Na5HF4 (R-3m) by r2SCAN shifted to the HSE06 gap => ordinary refractive index at 589 nm 1.42, RI at 589 nm (along c) 1.40
Au1 K3 S2 (R-3c) by r2SCAN+rVV10 shifted to the HSE06 gap => ordinary refractive index at 589 nm 1.86, RI at 589 nm (along c) 2.23
Br6 Co1 K1 Y1 (C2) by r2SCAN+U+rVV10 shifted to the HSE06 gap => RI at 589 nm (along c) 1.82, b-axis refractive index at 589 nm 1.85, index of refraction for a-polarized light (589 nm) 1.86
Cs1 Hf1 O3 Rb1 (Cmcm) by r2SCAN shifted to the HSE06 gap => index of refraction for a-polarized light (589 nm) 1.75, b-axis refractive index at 589 nm 1.80, RI at 589 nm (along c) 1.80
Ce1 Cs3 Pu2 Te6 (C2/m) by r2SCAN+rVV10 shifted to the HSE06 gap => index of refraction at 589 nm almost perpendicular to the ab-plane 2.32, n(589 nm) at 3° from the a axis 2.58, b-axis refractive index at 589 nm 2.59
Cl2 O2 Sc1 V1 (Pmm2) by r2SCAN+U+rVV10 shifted to the HSE06 gap => index of refraction for a-polarized light (589 nm) 2.00, b-axis refractive index at 589 nm 1.90, RI at 589 nm (along c) 1.91
Ge1 Li2 Te4 Tl2 (Fmm2) by r2SCAN+rVV10 shifted to the HSE06 gap => index of refraction for a-polarized light (589 nm) 4.05, b-axis refractive index at 589 nm 3.86, RI at 589 nm (along c) 4.08
Eu2 Ge1 S4 (P2_1/m) by r2SCAN shifted to the HSE06 gap => b-axis refractive index at 589 nm 2.55, refractive index at 589 nm nearly parallel to a* 2.65, n(589 nm) at 3° from c 2.86
Ca1 Cl5 Rb2 Tl1 (P4/mmm) by r2SCAN+rVV10 shifted to the HSE06 gap => ordinary refractive index at 589 nm 1.69, RI at 589 nm (along c) 1.71
AgGaTeS (Cc) by r2SCAN+rVV10 shifted to the HSE06 gap => index of refraction at 589 nm almost perpendicular to the ab-plane 3.10, n(589 nm) at 6° from the a axis 3.21, b-axis refractive index at 589 nm 3.22
Br6 Cd1 Rb1 Sb1 (P312) by r2SCAN+rVV10 shifted to the HSE06 gap => ordinary refractive index at 589 nm 2.12, RI at 589 nm (along c) 2.08
C24H18Cl4N2O8 (P-1) by r2SCAN+rVV10 shifted to the HSE06 gap => n(589 nm) at 47° from the a axis 1.67, refractive index n at 23° from [010] (λ = 589 nm) 2.06, n(589 nm) at 23° from c 2.20
Cd1 Cu2 O3 (Pmmn) by r2SCAN shifted to the HSE06 gap => index of refraction for a-polarized light (589 nm) 3.64, b-axis refractive index at 589 nm 2.39, RI at 589 nm (along c) 2.13
Fe1 Fr2 Se2 (Ibam) by r2SCAN+rVV10 shifted to the HSE06 gap => index of refraction for a-polarized light (589 nm) 2.12, b-axis refractive index at 589 nm 2.12, RI at 589 nm (along c) 2.84
SrSn4(PO4)6 (R-3) by r2SCAN shifted to the HSE06 gap => ordinary refractive index at 589 nm 1.64, RI at 589 nm (along c) 1.65
orthorhombic Lu2W3O12 by r2SCAN shifted to the HSE06 gap => index of refraction for a-polarized light (589 nm) 1.75, b-axis refractive index at 589 nm 1.76, RI at 589 nm (along c) 1.75
Br6 Cs2 Mg1 Mn1 (R-3m) by r2SCAN+U+rVV10 shifted to the HSE06 gap => ordinary refractive index at 589 nm 1.86, RI at 589 nm (along c) 1.87
Ge1 K1 Lu1 S3 (P2_1/m) by r2SCAN+rVV10 shifted to the HSE06 gap => n(589 nm) at 21° from c 2.38, n(589 nm) at 40° from the a axis 2.64, b-axis refractive index at 589 nm 3.30
MnC4H4O4·4H2O (P-1) by r2SCAN+U+rVV10 shifted to the HSE06 gap => refractive index n at 50° from [010] (λ = 589 nm) 1.51, refractive index n at 53° from [010] (λ = 589 nm) 1.60, n(589 nm) at 28° from c 1.67
Pt1 Se4 V1 (Cm) by r2SCAN+rVV10 shifted to the HSE06 gap => b-axis refractive index at 589 nm 3.74, n(589 nm) at 5° from the a axis 3.60, index of refraction at 589 nm almost perpendicular to the ab-plane 4.57
lawsonite (CaAl2Si2O7(OH)2·H2O) (Pnma) by r2SCAN shifted to the HSE06 gap => index of refraction for a-polarized light (589 nm) 1.67, b-axis refractive index at 589 nm 1.64, RI at 589 nm (along c) 1.65
β-K2SO4-type Cs2ZnCl4 by r2SCAN+rVV10 shifted to the HSE06 gap => index of refraction for a-polarized light (589 nm) 1.69, b-axis refractive index at 589 nm 1.67, RI at 589 nm (along c) 1.68; vs measured: refractive index 1.59 (at 589 nm, middle principal value)
F8 O1 V2 (P2/c) by r2SCAN+rVV10 shifted to the HSE06 gap => index of refraction at 589 nm almost perpendicular to the ab-plane 1.80, b-axis refractive index at 589 nm 1.85, n(589 nm) at 3° from the a axis 1.93
Ag1 Cl5 Os1 (C2/c) by r2SCAN+rVV10 shifted to the HSE06 gap => b-axis refractive index at 589 nm 2.27, n(589 nm) at 53° from the a axis 2.61, n(589 nm) at 33° from c 2.82